First-principles data

crystal, space group, theory, result
MgAl4Te7, "Imm2, No. 44", HSEsol, calculated smallest valence-to-conduction band separation at the same k-point 1.57 eV; density 4.49 g/cm^3
ZrOS, P213, r2SCAN+rVV10, B0 147 GPa
PbSn2O6 (311), "Pbcn, No. 60", r2SCAN meta-GGA, surface energy γ 1.31 J m-2
ThBiSb, I4/mmm, DFT (PBEsol), mean atomic volume 29.9 Å³/atom